Computed values

1. ordered AlTe0.5Se0.5, freestanding sheet: revTPSS (remark: doubtful: it includes the strain energy of another functional's geometry) enthalpy of mixing from the two-dimensional end members AlTe and AlSe of the same structure type 12.49 meV atom⁻¹